PBE0-D3(BJ)//ωB97X-D3(BJ) predicts that the gas-phase dissociative ionization e⁻ + SbMe2(SMe) → SbMe(SMe) + CH3⁺ + 2 e⁻ (remark: not checked against measurements) has a reaction threshold energy from thermochemistry at 0 K of 12.34 eV.
rev-vdW-DF2 predicts that loss of one Cl atom from adsorbed SiCl3 to the surface, forming SiCl2* and Cl*, on Si-terminated CoSi2(111) has a length of the breaking Cl-Si bond in the transition state of 2.86 Å, an abs(ν_imag) at the TS, rigid slab of 78 cm⁻¹, a net Bader charge on the adsorbate in the activated complex of -0.51 e and a ΔZPE‡ (forward) of -0.02 eV.
HSE06 gives Ta on Al's site in zinc-blende AlAs (F-43m) (neutral, 2 unpaired electrons) a diagonal element of the isotropic on-site force-constant matrix of Ta of 14.6 eV/Å².
r2SCAN+rVV10 gives the reaction Mo(CO)6 → Mo(CO)5* + CO (neutral ligand's displacement) on β-Si3N4(0001) with mixed NH2 (6.0 per nm²) and NH (6.0 per nm²) termination (surface supercell of 1.50 nm²) a q_Bader of the reacting N atom at the TS of -1.54 e, a q_Bader of the reacting Mo atom at the TS of 1.42 e and a q_Bader of the reacting C atom at the TS of 1.13 e.
r2SCAN predicts that an H atom (of a hydroxyl; nearest O at 0.978 and 1.81 Å; its O has Zn at 2.00 Å (which has 4 O), Zn at 2.03 Å (4 O), Zn at 2.04 Å (4 O)) at interstitial H (charge +1; as a hydroxyl; nearest metals Zn at 2.3 Å, Zn at 2.6 Å, Zn at 2.6 Å, Zn at 2.7 Å and Ga at 2.8 Å) in InGaZnO4 in the amorphous state (remark: such values missed their lab check, which had only other elements; a learned potential made the glass) has a ²H quadrupole coupling C_Q (eQV_zz/h) of 0.251 MHz and a quadrupolar asymmetry of 0.04.
r2SCAN+rVV10 predicts that an isolated Cu adatom on Mo(110) with 25% Ru in the top layer (remark: this method missed its lab check on metal adatoms; the added element's arrangement is assumed) has an E_ads (vs. isolated atom, negative = bound) of -3.811 eV.
HSE06 gives the point defect Cl_C in C (#227) (charge 0, spin 3/2, about C2v symmetry, nucleus: C with 4 C at 1.54 to 1.56 Å, 2.55 Å from the atom with the most spin, mean of 4 alike) (remark: the ground state is unsure) a ¹³C hyperfine A-tensor eigenvalue closest to zero of 8.23 MHz, a ¹³C hyperfine tensor eigenvalue with the second-largest absolute value of 8.56 MHz, a principal ¹³C hyperfine coupling constant of largest magnitude of 9.83 MHz and a part of the ¹³C hyperfine constant a_iso due to core-electron spin polarization of -0.30 MHz.
r2SCAN on HSE06 geometries gives Ta on Hf's site in monoclinic HfO2 (P21/c) (charge -1, spin 1, about C1 symmetry, nucleus: Hf with 7 O at 2.06 to 2.25 Å, 3.39 Å from the atom with the most spin) (remark: hardly checked against measurements for such a metal; the isotropic part lacks core polarization) an isotropic component of the ¹⁷⁷Hf hyperfine tensor of 5.42 MHz and a dipolar ¹⁷⁷Hf hyperfine coupling constant T (A∥ = a_iso + 2T) of -0.20 MHz.
r2SCAN + transition-state theory with r2SCAN vibrations gives an adsorbed Al atom on the Al termination of D0_22-ordered Al3Ta(101) (non-reconstructed surface, lowest-γ termination) (remark: this method missed its lab check on pure metals' adatoms; this ideal face wouldn't be stable in equilibrium) a lg D_defect (D in cm²/s, 300 °C, along [010]) of -9.0.
r2SCAN+rVV10 predicts that a free-standing (010) film of 6 cation layers cut from monoclinic (P21/c) Hf0.5Zr0.5O2 (Hf and Zr in alternate planes, with 2 HF taken up on each face per 27 Å² cell) (remark: not checked against measurements) has an avg. M–OH bond length (surface OH, bound to 2 cations) of 2.11 Å and an average Bader charge on surface OH groups coordinated to 2 metal atoms of -0.64 e.
PBEsol ΔSCF on r2SCAN+rVV10 geometries predicts that a surface Ti atom (bonded to 3 O, and to 2 O of the adsorbate; 0.6 Å above the adsorbate-free surface's top heavy atom) beside reacted O2 (turned into HO2 (with H from the slab, on Ti)) on TiN(111), with a full layer of O in the places of the next N, and H on one O in three (coverage 1.08 per nm²) (remark: its lab check passed, but had no case like this; an idealized termination; its calibration, in a metal, may not carry over; other products may be lower) has a BE(Ti 2p3/2) relative to the Fermi edge with single-line experimental calibration of 455.81 eV.
ωB97X-D3(BJ) gives the transition state of the gas-phase oxidative addition MoCp(CO)(NO) + CH3CH2I → Mo(C2H5)CpI(CO)(NO) (singlet-state reaction) a C-I distance (breaking bond) of 2.49 Å, a Mayer bond order of the breaking C–I bond of 0.61, a length of the developing molybdenum–carbon bond of 2.79 Å, a Mayer bond order of the forming Mo-C bond of 0.29, a length of the developing molybdenum–iodine bond of 2.79 Å and a Mayer bond order of the forming Mo-I bond of 0.65.
optB88-vdW//rev-vdW-DF2 predicts that SiH3F adsorbed on the Ni/Si-terminated NiSi(111) surface (remark: the same calculation in rev-vdW-DF2 missed its lab check on binding energies) has a ΔG_ads (harmonic approximation, 200 °C, 10 Pa) of 0.72 eV, a ΔG_ads (harmonic approximation, 300 °C, 10 Pa) of 0.92 eV and a ΔG_ads (harmonic approximation, 400 °C, 10 Pa) of 1.13 eV.
HSE06 (partly with r2SCAN force constants) + T-matrix and Boltzmann transport gives the point defect Cu_i in 4H-CSi (4H polytype, +1 charge state, free-carrier scattering neglected, directionally averaged) (remark: the same calculation in r2SCAN missed its lab check on dopants that give free carriers; the defect's scattering is probably a little low; from a small supercell, whose images affect the defect strongly) a threshold defect concentration (10% decrease in lattice thermal conductivity κ_lat, 300 K) of 1.8e+18 per cm³ and a threshold defect concentration (50% decrease in lattice thermal conductivity κ_lat, 300 K) of 5.4e+19 per cm³.
transition-state theory on optB88-vdW//r2SCAN+rVV10 gives the reaction O-H* + MoO2Cl2 → O-MoO2Cl* + HCl at a full inhibitor layer of butanethiol (bound by BuSH + OH* → C4H9S* + H2O; 3.1 per nm²), less one molecule per cell, on a-Ta2O5 (4.7 OH/nm²) (A = 1.27 nm², P = 10 Pa) (remark: not checked against measurements; an unconfirmed saddle; one patch of a glass that a learned potential made; the slab has a lower form; with estimated vibrations) an Arrhenius activation energy at 400 °C, relative to the adsorbed state of 0.54 eV, a log10 of the first-order rate constant for reaction of the adsorbed species, in s⁻¹, at 400 °C of 9.2, a log10 k_r (reverse reaction, k_r in s⁻¹) at 400 °C of 12.3 and a log10 of the fraction of impinging molecules that react at 400 °C of -1.0.
transition-state theory on rev-vdW-DF2//r2SCAN+rVV10 gives the etch step (*O)SiF3 + CF2(g) → SiF3-CF2-*O (CF2 inserting into the Si-O back bond; once the site has reacted with 1 HF) on hydroxylated (0001) surface of α-quartz SiO2 with 9.7 geminal silanol groups nm⁻² (cell area 1.44 nm²) (remark: r2SCAN+rVV10 missed its lab check on barriers; a higher saddle may lie on the way) a log10 r (r in s⁻¹ per free site) from the gas phase at 1 Torr, 25 °C of -20.6, a log10 r (r in s⁻¹ per free site) from the gas phase at 1 Torr, 250 °C of -12.1, a log10 r (r in s⁻¹ per free site) from the gas phase at 1 Torr, 600 °C of -7.4, a log10 of the unimolecular rate constant in s⁻¹ at 25 °C, adsorbed state to transition state of -15.1, a log10 of the unimolecular rate constant in s⁻¹ at 250 °C, adsorbed state to transition state of -4.6 and a log10 of the unimolecular rate constant in s⁻¹ at 600 °C, adsorbed state to transition state of 1.0.
transition-state theory on HSE06-D3(BJ)//r2SCAN+rVV10 gives the reaction MoCl5 → MoCl4* + Cl* on wurtzite CoO(0001) with 5.7 bridging OH per nm² (a model of native cobalt oxide) (A = 1.40 nm², P = 10 Pa) (remark: r2SCAN+rVV10 missed its lab check on sticking probabilities; a higher saddle may lie on the way; a lower path may exist; includes a rearrangement of the surface; other bonds change too) an Arrhenius activation energy at 250 °C, relative to the adsorbed state of 0.45 eV, a log10 of the first-order rate constant for reaction of the adsorbed species, in s⁻¹, at 250 °C of 8.5 and a log10 of forward reaction events per site per second at 250 °C, disregarding the reverse reaction of 4.1.
LAK on r2SCAN geometries predicts that an O atom (bonded to 3 In; 2.16 Å from the defect) at interstitial H (charge -1; as a hydroxyl; nearest metals Ga at 2.5 Å, In at 2.6 Å, In at 2.9 Å, Ga at 3.0 Å and In at 3.1 Å) in amorphous indium-gallium oxide (3:1 In:Ga) (remark: such values missed their lab check; a learned potential made the glass; metals trap two of the electrons, and in HSE06 such forms are almost never as stable as charge +1) has a ¹⁷O NMR quadrupolar coupling parameter C_Q of 4.58 MHz.
rev-vdW-DF2//r2SCAN+rVV10 gives the reaction SiHCl3(g) → SiHCl2* + Cl* (dissociative adsorption) at two neighbouring rebonded atoms at a step's foot (bare Si and bare Si) on stepped silicon (001)-(2×1) surface, rebonded SB edge structure, all other surface sites capped by H (surface supercell of 4.73 nm²) (remark: r2SCAN+rVV10 missed its lab check on barriers; a barrierless path may exist; a lower path may exist) a forward reaction barrier from the adsorbed state of 0.15 eV, an E_TS relative to separated reactants of -0.26 eV, a reverse barrier height E_b,rev of 2.27 eV and an effective energy barrier (largest climb from any state to any later state on the path) of 0.15 eV.
HSE06 gives the Σ19 (532)[-111] symmetric tilt grain boundary in diamond-cubic Ge (remark: not checked against measurements; a lower structure may exist; may depend on the cell's size) a specific grain boundary energy of 0.742 J/m^2.
LC-ωPBE-D3(BJ)/SMD//B3LYP-D4 gives the Si–O bond-breaking step in the wet etching of SiO2 (modeled by the Si(OSiH3)2(OH)-OSiH3 cluster) by aqueous HF with HCl (reactants plus 3 explicit H2O, preformed etchant complex conc. 1 M, associative mechanism) (remark: this method missed its lab check; the change with temperature is unreliable) a log10 of the Eyring rate constant per bond (s⁻¹) at 80 °C and 1 M preassociated etchant of 1.1.
r2SCAN-D4/SMD//B3LYP-D4 predicts that the aqueous cleavage of the Si-O bond of Si-OH at a corner of the cage Si4O6, whose other corners bear H (a cluster model of SiO2) by H3PO4 (3 additional explicit water molecules, 1 M etchant, associative pathway, not the lowest path found) (remark: this method missed its lab check) has a Gibbs free energy barrier at 25 °C (largest rise from the reactants or any preceding minimum) of 47.3 kJ mol⁻¹.
HSE06-D3(BJ)//r2SCAN+rVV10 predicts that an inhibitor layer of aniline (bound by aniline + OH* → C6H6N* + H2O) on amorphous MoO3 with an OH density of 4.1 nm⁻², as a model of native Mo oxide (supercell area of 1.46 nm²) (remark: r2SCAN+rVV10 missed its lab check on layers' densities and losses; one patch of a glass that a learned potential made; this layer may not form) has a reaction energy per molecule for raising the grafting density from 0 to 0.7 nm⁻² of -0.26 eV, a reaction energy per molecule for raising the grafting density from 0.7 to 1.4 nm⁻² of 0.23 eV, a reaction energy per molecule for raising the grafting density from 1.4 to 2 nm⁻² of -0.14 eV, a reaction energy per molecule for raising the grafting density from 2 to 2.7 nm⁻² of -0.12 eV and a reaction energy per molecule for raising the grafting density from 2.7 to 3.4 nm⁻² of 0.83 eV.
r2SCAN predicts that an O atom (bonded to 2 In and 1 Zn; 3.54 Å from the defect) at an O vacancy (charge 0; the missing O was bonded to 1 In, 2 Ga and 1 Zn; nearest metals Ga at 1.5 Å, In at 1.9 Å, Zn at 2.0 Å, Ga at 2.4 Å and In at 3.2 Å) in amorphous In-Ga-Zn oxide (In:Ga:Zn = 2:1:3) (remark: such values missed their lab check; a learned potential made the glass) has a ¹⁷O NMR quadrupolar coupling parameter C_Q of -4.30 MHz and a quadrupolar asymmetry of 0.85.
PBEsol + Boltzmann transport with a constant mean free path gives intermetallic NiBi3 (#62) (r2SCAN-relaxed structure, b < a < c) (remark: not checked against measurements; without dispersion, so weakly bound layers or chains may lie too far apart) a three-axis average of the transverse orbital MR at a field-mean free path product of 100 T nm of 3.7 %, a three-axis average of the transverse orbital MR at a field-mean free path product of 1000 T nm of 82 %, an orbital Δρ/ρ (B ∥ I, three-axis average, Bℓ = 100 T nm) of 1.6 % and an orbital Δρ/ρ (B ∥ I, three-axis average, Bℓ = 1000 T nm) of 25 %.
rev-vdW-DF2 gives CH3F on the 0.25 ML fcc-O (2×2) precovered Ir(111) surface (molecular adsorption, coverage 0.98 nm⁻²) (remark: not checked against measurements) an E_slab+ads − E_slab − E_ads,free of -0.34 eV.
PBE0-D3(BJ)/SMD//B3LYP-D4 with no outer waters and a literature proton hydration energy predicts that the aqueous equilibrium HS⁻ ⇌ S²⁻ + H⁺ (ligand, in any protonation state: sulfide) (remark: the same calculation in ωB97M-V/SMD missed its lab check; the method's mean absolute error on like measurements is 3.8 log units) has a pKa value at 25 °C of 41.9.
scalar-relativistic ωB97M-V gives an isolated neutral B–Co atom pair (most stable electronic state found within the spin-unrestricted approach) (remark: unlike r2SCAN's) a N↑ − N↓ at 0.2 Å separation of 0.00, a N↑ − N↓ at 0.4 Å separation of 0.00, a N↑ − N↓ at 0.45 Å separation of 0.00, a N↑ − N↓ at 0.5 Å separation of 0.00, a N↑ − N↓ at 0.6 Å separation of 0.00 and a N↑ − N↓ at 1.3 Å separation of 0.00.
HSE06 on r2SCAN geometries predicts that a Ga atom (bonded to 5 O; 2.42 Å from the defect) at interstitial H (charge -1; as a hydroxyl; nearest metals Ga at 2.4 Å, In at 2.6 Å, In at 2.6 Å, Ga at 2.8 Å and In at 2.9 Å) in amorphous indium-gallium oxide (2:1 In:Ga) (remark: such values missed their lab check; a learned potential made the glass; metals trap two of the electrons, and in HSE06 such forms are almost never as stable as charge +1) has a ⁷¹Ga quadrupolar coupling constant C_Q of -5.9 MHz.
r2SCAN on r2SCAN+rVV10 geometries gives the reaction Si-O + H2 → Si-H + H-O of one molecule with one Si-O bond in borophosphosilicate glass (BPSG) with 3 B and 2 P atoms per 14 Si atoms (Si28B6P4O75 cell) (for one 1.6 Å Si–O bond chosen for its low-energy transition state, attacked Si coordinated by 4 O, leaving O by 2 Si, Si–O–Si angle 149°) (remark: the same calculation in r2SCAN+rVV10 missed its lab check on reaction energies; the glass is a bond-switching model) a Δ_rE relative to the infinitely separated molecule and glass, negative if exoergic of 1.04 eV.
r2SCAN-D4/SMD//B3LYP-D4 with 12 explicit outer waters gives the aqueous equilibrium [WO2(OH)2(H2O)2] + HF ⇌ [WO2F(OH)(H2O)2] + H2O (remark: not checked against measurements, and ωB97M-V/SMD's mean absolute error on binding constants is 1.8 log units) a log K_eq at 25 °C of 1.7.
RPBE ΔSCF on r2SCAN+rVV10 geometries gives an N atom (bonded to 2 C and Hf, and to Cu of the surface; one of 3 alike) of intact adsorbed HfCp(NMe2)3 on bare Cu(111) slab (surface coverage 0.67 nm⁻²) (remark: its lab check passed, but had no case like this) a BE(N 1s) relative to the Fermi edge with single-line experimental calibration of 398.58 eV.